{"compound": "SnGa2Au2", "space_group": "P63/mmc", "system": "(0001)-oriented surface, 19.1 Å film", "method": "r2SCAN+SOC", "remark": "doubtful", "density of states within about 0.2 eV of the Fermi level [states/eV per atom]": 0.329}
{"compound": "Ir3Rh", "system": "(111) film, about 9 Å thick, with Fe for the outermost Rh", "method": "r²SCAN", "remark": "doubtful", "density of states within about 0.2 eV of the Fermi level [states/eV per atom]": 1.128}
{"compound": "Ti4Mo", "space_group": "I4/m", "system": "(110) surface, 10.1 Å film", "method": "SCAN+rVV10", "density of states within about 0.2 eV of the Fermi level [states/eV per atom]": 1.399}
{"compound": "Cu2NiCo", "space_group": "P3m1", "method": "GGA-PBEsol", "density of states within about 0.2 eV of the Fermi level [states/eV per atom]": 0.902, "mean Fermi velocity [10⁵ m/s]": 3.186, "spin polarisation near the Fermi level [%]": -61.39, "shear modulus (Hill average) [GPa]": 77.37, "Young's modulus (Hill average) [GPa]": 204.9, "elastic constant C11 [GPa]": 313.2}